Computed values

We ran GGA-PBEsol on silver (Fm-3m) (in shear on (111) along [-1-12], other stresses relaxed) and found that its true shear stress (at 1.4% shear strain) is 0.34 GPa, its true shear stress (at 3.5% shear strain) is 0.94 GPa, its true shear stress (at 7% shear strain) is 2.05 GPa and its true shear stress (at 10.5% shear strain) is 3.19 GPa.
When nickel germanide (Pnma) (MnP-type structure, axes b < a < c, in shear on (010) along [100], other stresses relaxed) is calculated with r2SCAN meta-GGA, the true shear stress (at 18.6% shear strain) is 15.0 GPa and the true shear stress (at 21% shear strain) is 14.5 GPa.
We ran optB88-vdW on tin disulfide (P-3m1) (1T polytype, in shear on (0001) along [-1100], other stresses relaxed) (remark: the indices depend on the axes' setting, which may be turned 180° about c from the usual one) and found that its true shear stress (at 17.5% shear strain) is 0.86 GPa.
We ran r2SCAN meta-GGA on barium fluoride (Fm-3m) (fluorite-type structure, in shear on (001) along [100], other stresses relaxed) and found that its true shear stress (at 1.4% shear strain) is 0.36 GPa, its true shear stress (at 3.5% shear strain) is 0.91 GPa, its true shear stress (at 7% shear strain) is 1.82 GPa, its true shear stress (at 10.5% shear strain) is 2.74 GPa, its true shear stress (at 14% shear strain) is 3.65 GPa and its true shear stress (at 17.5% shear strain) is 4.54 GPa.